Calculated properties

Formula	System	Functional	Remark	Result
4H-silicon carbide	nearest-neighbor H_{i}–V_{C} pair, in its lowest form at each charge	HSE06	not checked against measurements	change in defect formation energy at -1.5% volumetric strain under hydrostatic deformation, charge state +3, Fermi level at the VBM 71 meV; change in defect formation energy at +1.5% volumetric strain under hydrostatic deformation, charge state +3, Fermi level at the VBM -77 meV; strain-induced shift in formation energy under -2% in-plane biaxial strain on (001), q = +3, EF = E_VBM 320 meV; strain-induced shift in formation energy under +2% in-plane biaxial strain on (001), q = +3, EF = E_VBM 73 meV; strain-induced shift in formation energy for the lowest-energy defect orientation, uniaxial stress along [100], -1% strain, q = +3, EF = E_VBM 208 meV; strain-induced shift in formation energy for the lowest-energy defect orientation, uniaxial stress along [100], +1% strain, q = +3, EF = E_VBM 62 meV
gaseous ZrClBr2	name: dibromochlorozirconium	r²SCAN-D4//ωB97X-D3(BJ)	-	IE_v 7.85 eV